formula & symmetry & system & method & remark & result & expt. \\
\hline
Ga8P7As & P1 & neutral Ga vacancy (site 2 of 8), 32-atom cell & r²SCAN & doubtful: the moment doesn't fit the electron count, so bands are partly filled on this k-mesh & net spin moment of the cell 1.448 μB; largest spin moment on one atom 0.310 μB & - \\
intermetallic Ti$_3$Rh$_4$Pd & P4/mmm, no. 123 & - & OFR2 & - & calculated band gap 0.0 eV & - \\
CuH$_3$NCl & I2$_1$3, no. 199 & v$_{Cl}^{0}$, 48-site supercell & HSE06 & doubtful & calculated widest gap near the Fermi level 1.121 eV & - \\
HgPH$_3$ & P2$_1$/m, no. 11 & 2D sheet, 3 monolayers & HISS+SOC & - & ionization energy 5.0 eV & - \\
In$_2$Al$_5$P$_4$As$_3$ & R3m, no. 160 & - & r²SCAN & - & lattice constant a 4.011 Å; lattice constant c 69.20 Å & - \\
palladium platinum germanide (Pd$_2$PtGe$_2$) & Cmc2$_1$, no. 36 & (010) surface plane, 6.8-Å-thick slab & GGA-PBEsol & - & work function 4.6 eV & - \\
intermetallic MgRhPdGa & F$\bar{4}$3m, no. 216 & v$_{Mg}^{0}$, 32-atom simulation cell, with respect to the elemental phases & mBEEF & doubtful: it includes the strain energy of another functional's geometry & defect formation energy 1.9 eV & - \\
gadolinium tin oxide (GdSnO) & P4/nmm, no. 129 & v$_{O}^{0}$, 24-site supercell & HISS & - & largest spin moment on one atom 6.968 μB & - \\
La$_2$Cu$_2$GeSn & P$\bar{6}$m2, no. 187 & Sb$_{Ge}$, 1 in every 4 substituted & GGA-PBEsol & - & density of states within about 0.4 eV of the Fermi level 0.571 states/eV per atom & - \\
intermetallic WCoPt$_2$ & I4/mmm, no. 139 & (100) surface plane, 5.7-Å-thick slab & r²SCAN & doubtful & density of states within about 0.2 eV of the Fermi level 0.524 states/eV per atom; spin polarisation near the Fermi level -14.89 % & - \\
Ta$_2$W$_4$CN$_5$ & P3m1, no. 156 & v$_{N}^{0}$ (site 5 of 5), 48-atom simulation cell, with respect to the elemental phases & TM & doubtful: it includes the strain energy of another functional's geometry & defect formation energy 3.4 eV & - \\
spinel manganese dioxide & - & (001) surface plane, 4.0-Å-thick slab & r2SCAN+rVV10 & not the ground state & calculated band gap 0.5 eV & bulk MnO2 (β, P42/mnm): band gap = 0.26 eV \\
zirconium tantalum niobium nitride (ZrTa$_4$Nb$_3$N$_8$) & P3m1, no. 156 & S$_{N}$ (site 6 of 8), x_S = 12.5% & r²SCAN & - & density of states within about 0.4 eV of the Fermi level 0.333 states/eV per atom & - \\
tantalum niobium carbide (TaNbC$_2$) & R$\bar{3}$m, no. 166 & N$_{C}$ (next to 6 Ta), x_N = 6.25% & r²SCAN & - & lattice constant a 3.162 Å; lattice constant c 30.98 Å; mean distance from the doped site to its 6 nearest neighbours 2.295 Å; change in volume per atom -0.162 % & - \\
intermetallic NbV$_4$In & F$\bar{4}$3m, no. 216 & Va$_{In}^{0}$, 24-atom simulation cell, with respect to the elemental phases & rVV10 & doubtful: it includes the strain energy of another functional's geometry & defect formation energy 3.9 eV & - \\
SnS & Amm2 & N substituting for S (4-fold site), 1 in 12 & r2SCAN+rVV10 & - & lattice constant a 3.817 Å; lattice constant b 9.321 Å; lattice constant c 8.473 Å; mean distance from the doped site to its 4 nearest neighbours 2.210 Å; change in volume per atom -1.913 % & - \\
Ba3NiN2O & P4/mmm & - & r2SCAN+rVV10 & - & largest spin moment on one atom 1.075 μB & - \\
TlSbO$_4$ & Cmmm, no. 65 & - & r²SCAN & - & lattice constant a 6.848 Å; lattice constant b 7.211 Å; lattice constant c 3.215 Å; density 8.160 g/cm³; mean distance to the nearest neighbour 2.021 Å; shortest distance between two atoms 1.952 Å & - \\
intermetallic YZnSn$_2$ & - & (100)-oriented film, approximately 9 Å thick, with In on the outermost Sn sites & HSE06 & - & density of states within about 0.2 eV of the Fermi level 0.406 states/eV per atom & - \\
KSb$_2$Se$_4$ & P$\bar{1}$, no. 2 & Se$_{Sb}^{0}$ (5-fold site), 28-atom simulation cell, with respect to the elemental phases & LDA & doubtful: it includes the strain energy of another functional's geometry & defect formation energy 1.5 eV & - \\
lanthanum scandate (LaScO$_3$) & P2$_1$/m, no. 11 & (001) surface plane, 6.4-Å-thick slab & TASK & - & ionization energy 5.1 eV & - \\
intermetallic TiTaW$_2$Co$_{12}$ & Amm2, no. 38 & v$_{W}^{0}$ (site 1 of 2), 32-site supercell & EV93 & - & density of states within about 0.4 eV of the Fermi level 0.977 states/eV per atom; spin polarisation near the Fermi level -59.29 %; net spin moment of the cell 18.08 μB; largest spin moment on one atom 1.252 μB & - \\
CuMoO4-III & P-1 & (001) surface, 17.4 Å film & r²SCAN & not the ground state & ionization energy 6.8 eV & - \\
manganese cobalt phosphide (MnCo$_6$P$_4$) & P$\bar{6}$m2, no. 187 & Ni$_{Co}$ (11-fold site), x_Ni = 5.56% & PBEsol+DMFT & - & largest lasting moment of a d shell in the paramagnet 3.482 μB; largest instantaneous moment of a d shell 3.642 μB & - \\